{"formula": "SrMgZnAuGa2", "sg": "C2/m", "xc": "r²SCAN", "avg. distance from Zn to its 3 NNs [Å]": 2.524, "avg. distance from Au to its 3 NNs [Å]": 2.583}